DFT results

* ScBiO3 (Cc), -2.4% (100) biaxial strain: GGA-PBEsol longest O–X distance (X = first-shell neighbor) 2.427 Å, (100) out-of-plane strain 1.631 %
* HfSnO4 (Cmmm), -2.25% (001) biaxial strain: GGA-PBEsol longest O–X distance (X = first-shell neighbor) 2.076 Å, (001) out-of-plane strain 1.617 %
* CrO3 (Ama2), +0.75% uniaxial strain along [001]: PBE+D3(BJ) longest O–X distance (X = first-shell neighbor) 1.756 Å, average transverse strain -0.198 %
* Sr2HfTiO6 (Amm2), -0.75% (001) biaxial strain: r²SCAN longest O–X distance (X = first-shell neighbor) 2.054 Å, (001) out-of-plane strain 0.558 %
* ZnCdSn4O6 (Cm), +1.5% (010) biaxial strain: GGA-PBE longest O–X distance (X = first-shell neighbor) 2.345 Å, (010) out-of-plane strain -0.177 %
* SnSi2O6 (C2/c), +1% biaxial strain in the (100) plane: GGA-PBEsol longest O–X distance (X = first-shell neighbor) 1.682 Å, (100) out-of-plane strain -0.659 %
* ZnInAlO4 (Imma), uniaxial strain ∥ [010]: -1.5%: r²SCAN longest O–X distance (X = first-shell neighbor) 2.162 Å, average transverse strain 0.436 %
* ZrSi2O6 (C222): GGA-PBEsol longest O–X distance (X = first-shell neighbor) 1.625 Å
* GeSiO4 (Cmmm), +0.75% biaxial strain in the (001) plane: GGA-PBE longest O–X distance (X = first-shell neighbor) 1.973 Å, (001) out-of-plane strain -0.416 %
* NaCaAsO4 (Pnma): GGA-PBE longest O–X distance (X = first-shell neighbor) 1.729 Å
* Ti2SO (Imm2), uniaxial strain ∥ [100]: -2%: GGA-PBEsol longest O–X distance (X = first-shell neighbor) 2.171 Å, average transverse strain 0.575 %
* BaSnHf2O6 (Pmm2), -0.8% (001) biaxial strain: r²SCAN longest O–X distance (X = first-shell neighbor) 2.210 Å, (001) out-of-plane strain 0.691 %
* Na12Au2CuAgO8 (Amm2), -3% biaxial strain in the (001) plane: GGA-PBE longest O–X distance (X = first-shell neighbor) 2.491 Å, (001) out-of-plane strain 1.454 %
* monoclinic InGaO3, +1.5% (001) biaxial strain: GGA-PBEsol longest O–X distance (X = first-shell neighbor) 1.887 Å, (001) out-of-plane strain -1.001 %
* MnNi3O4 (P2/m), +1% (001) biaxial strain: GGA-PBEsol longest O–X distance (X = first-shell neighbor) 2.131 Å, (001) out-of-plane strain -0.886 %
* TiWO5 (Pmn2_1): GGA-PBE longest O–X distance (X = first-shell neighbor) 2.009 Å
* Sr2HfRuO6 (C2/m), -1% biaxial strain in the (100) plane: GGA-PBEsol longest O–X distance (X = first-shell neighbor) 2.055 Å, (100) out-of-plane strain 0.517 %
* Mg3Zn2O5 (C2/m), uniaxial strain ∥ [001]: +3%: GGA-PBEsol longest O–X distance (X = first-shell neighbor) 2.153 Å, average transverse strain -0.609 %
* yavapaiite-type BaMoP2O8, +1.6% (001) biaxial strain: GGA-PBEsol longest O–X distance (X = first-shell neighbor) 1.567 Å, (001) out-of-plane strain -1.311 %
* Ba2CaTi3O9 (Amm2), -0.75% (001) biaxial strain: GGA-PBE longest O–X distance (X = first-shell neighbor) 1.976 Å, (001) out-of-plane strain 0.477 %
* ruthenium tetraoxide (C2/c), 4 GPa: r2SCAN+D3(BJ) longest O–X distance (X = first-shell neighbor) 1.686 Å, volumetric change -13.48 %
* RuIrO4 (P2_1/c), -1.5% (001) biaxial strain: r²SCAN longest O–X distance (X = first-shell neighbor) 2.002 Å, (001) out-of-plane strain 1.388 %
* VTa2NbO8 (Cmm2), -1% (001) biaxial strain: GGA-PBEsol longest O–X distance (X = first-shell neighbor) 2.109 Å, (001) out-of-plane strain 1.089 %
* BiSbAs2O8 (Pm), uniaxial strain ∥ [001]: +1%: rVV10 longest O–X distance (X = first-shell neighbor) 1.750 Å, average transverse strain -0.233 %